DFT results

Task: estimate the HSEsol result for 6H-Ba$_4$Ta$_2$O$_9$ (No. 176) (+2.4% (0001) biaxial strain, out-of-plane dimension fixed).
Answer: calculated E$_g$ (direct) 5.545 eV

Q: What does HSE06 give for Ti$_3$SiO$_8$ (No. 65)?
A: The calculated E$_g$ (direct) is 3.157 eV.

Task: estimate the PBE result for GeSi$_2$N$_4$ (No. 6) (+1.5% (100) biaxial strain, out-of-plane dimension fixed).
Answer: calculated E$_g$ (direct) 3.263 eV

Task: estimate the HSE03 result for ScIn$_2$AlO$_6$ (No. 8) (+2% biaxial strain parallel to (010)).
Answer: calculated E$_g$ (direct) 3.862 eV

Q: What does HSE06@PBE give for SnPbO$_2$ (No. 129)?
A: The calculated E$_g$ (direct) is 2.381 eV.

Q: What does GW (G0W0@PBE) give for ordered RuGe$_{0.25}$Si$_{0.75}$ (No. 146) (remark: doubtful: the step to a band edge, which was taken from another method's bands, may not hold here)?
A: The calculated E$_g$ (direct) is 0.364 eV.

Q: What does PBE0 give for TiSi$_2$O$_6$ (No. 21) (-2% biaxial strain parallel to (001))?
A: The calculated E$_g$ (direct) is 6.686 eV.

Q: What does GLLB-SC give for Ba2TiSnO6 (P4/mmm) (-2% biaxial strain in the (110) plane)?
A: The calculated E$_g$ (direct) is 4.042 eV.

Task: estimate the PBEsol result for ordered In$_{0.5}$Al$_{0.5}$P$_{0.5}$As$_{0.5}$ (No. 25) (-1.2% biaxial strain parallel to (001)).
Answer: calculated E$_g$ (direct) 0.804 eV

Q: What does revPBE give for rock-salt InN (No. 225) (remark: doubtful: the gap is so narrow that the bands may be crossed or inverted)?
A: The calculated E$_g$ (direct) is 0.881 eV.
Experimentally, InN (wurtzite, P63mc) has a band gap of 0.7 eV (298 K, approximate).

Q: What does PBEsol give for ordered Mg$_{0.5}$Zn$_{0.5}$Sc$_2$Se$_4$ (No. 216) (-3% (001) biaxial strain, out-of-plane dimension fixed)?
A: The calculated E$_g$ (direct) is 0.289 eV.

Q: What does HSE06 give for ordered ScIn$_{0.5}$Ga$_{0.5}$O$_3$ (No. 187)?
A: The calculated E$_g$ (direct) is 3.950 eV.

Q: What does PBEsol give for Y$_2$GeMoS$_8$ (No. 119) (-1% biaxial strain parallel to (001))?
A: The calculated E$_g$ (direct) is 0.795 eV.

Q: What does RPBE give for ZrH$_4$ (No. 63)?
A: The calculated E$_g$ (direct) is 1.648 eV.

Q: What does GW (G0W0@PBE) give for cubic SrF2 (Fm-3m)?
A: The calculated E$_g$ (direct) is 10.18 eV.

Q: What does HSE06@PBE give for InGaAlN$_3$ (No. 156) (uniaxial [0001] strain of +2.4%)?
A: The calculated E$_g$ (direct) is 1.728 eV.